[r2SCAN meta-GGA] InGaZnO₄ (space group P2/m), complex formed by interstitial oxygen and interstitial oxygen, Ga and Zn ordered in rows, charge -2, C1 symmetry, local vibrational mode: the 2nd highest of 2 (remark: its lab check passed, but had no case like this; the structure may be metastable in r2SCAN; may depend on the cell's size and k-points): harmonic isotopic frequency shift on replacing ¹⁶O with ¹⁸O at both O sites of the defect = -32.8 cm⁻¹
[r2SCAN meta-GGA] β-Si₃N₄, complex formed by interstitial hydrogen and a vacancy on the silicon sublattice, charge -3, Cs symmetry, local vibrational mode: the highest of 2 found about its light atoms, mainly a stretch of N-H: harmonic frequency shift on replacing the defect's hydrogen with deuterium = -877.5 cm⁻¹, harmonic isotopic frequency ratio ω_H/ω_D (D substituted for the H atom of the defect) = 1.368, change in harmonic vibrational frequency upon ¹⁵N labeling of one ¹⁴N located 1.03 Å from the H of the defect = -7.1 cm⁻¹
[r2SCAN meta-GGA] alpha-Al2O3 (space group R-3c), C on Al's site next to C on Al's site, charge +2, Ci symmetry, local vibrational mode: the 2nd highest of 6, shared by the defect's C and C (remark: its lab check passed, but had no case like this): ¹²C→¹³C isotope shift of the harmonic frequency with both defect C atoms substituted = -42.4 cm⁻¹
[r2SCAN meta-GGA] 4H-SiC (space group P63mc), Mg on Si's site next to interstitial O, 4H polytype, charge -2, C1 symmetry, local vibrational mode: the highest of 2 found about its light atoms, mainly a stretch of C-O: ν_harm(¹⁸O) − ν_harm(¹⁶O) for isotopic substitution of the defect O = -32.7 cm⁻¹, isotopic shift Δω in the harmonic approximation (¹³C relative to ¹²C at a site 1.41 Å from the O of the defect) = -19.8 cm⁻¹
[r2SCAN meta-GGA] wurtzite GaN (space group P6₃mc), complex formed by a silicon substitutional on gallium and an iron substitutional on gallium, charge +1, C1 symmetry, local vibrational mode: the 4th highest of 7, mainly a stretch of N-Si (remark: may lie within the host's longitudinal optical band): harmonic vibrational frequency shift on substituting ³⁰Si for the defect's ²⁸Si = -4.4 cm⁻¹
[r2SCAN meta-GGA] monoclinic ZrO2 (space group P21/c), N on O's site next to interstitial H, charge +2, at a 3-fold site of O, C1 symmetry, local vibrational mode: the 2nd highest of 3, a bend or wag of H across its bond to N: harmonic frequency shift on replacing the defect's hydrogen with deuterium = -384.3 cm⁻¹, harmonic isotopic frequency ratio ω_H/ω_D (D substituted for the H atom of the defect) = 1.357, Δω_harm (¹⁴N → ¹⁵N at the defect N) = -2.1 cm⁻¹, harmonic wavenumber shift Δν for ¹⁸O-for-¹⁶O substitution at one oxygen atom 1.48 Å from the defect's nitrogen = -2.8 cm⁻¹
[r2SCAN meta-GGA] Ge-I, complex formed by substitutional antimony and substitutional nitrogen, at the measured lattice, charge 0, C3v symmetry, local vibrational mode: the only one, 2-fold degenerate: Δω_harm (¹⁴N → ¹⁵N at the defect N) = -17.6 cm⁻¹
[r2SCAN meta-GGA] ordered Hf₀.₅Zr₀.₅O₂ (space group Pc), complex formed by interstitial hydrogen and a carbon substitutional on oxygen, polar orthorhombic phase, Hf and Zr in alternate (001) planes, charge +1, at a 3-fold site of O, C1 symmetry, local vibrational mode: the 2nd highest of 4, a bend or wag of H across its bond to C (remark: the structure may be metastable in r2SCAN): harmonic frequency shift on replacing the defect's hydrogen with deuterium = -319.4 cm⁻¹, harmonic isotopic frequency ratio ω_H/ω_D (D substituted for the H atom of the defect) = 1.343, change in harmonic wavenumber when the defect's carbon-12 atom is replaced by carbon-13 = -2.5 cm⁻¹, harmonic wavenumber shift Δν for ¹⁸O-for-¹⁶O substitution at one oxygen atom 1.55 Å from the defect's carbon = -3.0 cm⁻¹
[r2SCAN meta-GGA] diamond cubic Si, complex formed by interstitial carbon and substitutional carbon, charge 0, D2d symmetry, local vibrational mode: the highest of 3, mainly a stretch of C-C (remark: the ground state's spin is unsure): ¹²C→¹³C isotope shift of the harmonic frequency with both defect C atoms substituted = -45.1 cm⁻¹
[r2SCAN meta-GGA] h-BN (space group P63/mmc), vacancy of N next to interstitial H, at the measured lattice, charge 0, Cs symmetry, local vibrational mode: the only one, mainly a stretch of B-H: harmonic frequency shift on replacing the defect's hydrogen with deuterium = -700.6 cm⁻¹, harmonic isotopic frequency ratio ω_H/ω_D (D substituted for the H atom of the defect) = 1.354, harmonic frequency shift Δω for ¹⁰B relative to ¹¹B at a boron site 1.18 Å away from the defect's hydrogen = 10.8 cm⁻¹
[r2SCAN meta-GGA] monoclinic HfO2 (space group P21/c), Si on Hf's site next to interstitial O, charge -2, at a 3-fold site of O, C1 symmetry, local vibrational mode: the 3rd highest of 3 (remark: its lab check passed, but had no case like this; may lie within the host's longitudinal optical band): harmonic vibrational frequency shift on substituting ³⁰Si for the defect's ²⁸Si = -6.2 cm⁻¹
[r2SCAN meta-GGA] bixbyite In₂O₃ (space group Ia3̄), complex formed by a molybdenum substitutional on indium and a carbon substitutional on oxygen, charge +3, C1 symmetry, local vibrational mode: the 2nd highest of 2 (remark: its lab check passed, but had no case like this): change in harmonic wavenumber when the defect's carbon-12 atom is replaced by carbon-13 = -14.3 cm⁻¹
[r2SCAN meta-GGA] zinc-blende InP (space group F-43m), Si on In's site next to a vacancy of In, charge -2, Cs symmetry, local vibrational mode: the 3rd highest of 6 found about its light atoms (remark: further local modes may be missing): harmonic vibrational frequency shift on substituting ³⁰Si for the defect's ²⁸Si = -7.6 cm⁻¹
[r2SCAN meta-GGA] α-quartz SiO2 (space group P3221), C on Si's site next to interstitial H, charge -1, C1 symmetry, local vibrational mode: the 5th highest of 6, mainly a stretch of O-C, in a phonon gap (remark: its lab check passed, but had no case like this): change in harmonic wavenumber when the defect's carbon-12 atom is replaced by carbon-13 = -10.8 cm⁻¹, harmonic wavenumber shift Δν for ¹⁸O-for-¹⁶O substitution at one oxygen atom 1.41 Å from the defect's carbon = -22.0 cm⁻¹
[r2SCAN meta-GGA] zinc-blende Si₀.₅Ge₀.₅, interstitial boron, an ordered alloy, charge -1, Cs symmetry, local vibrational mode: the 2nd highest of 5 found about its light atoms (remark: the defect has a further local mode, which wasn't calculated; may depend on the cell's size and k-points): change in harmonic wavenumber when the defect's boron-11 atom is replaced by boron-10 = 25.8 cm⁻¹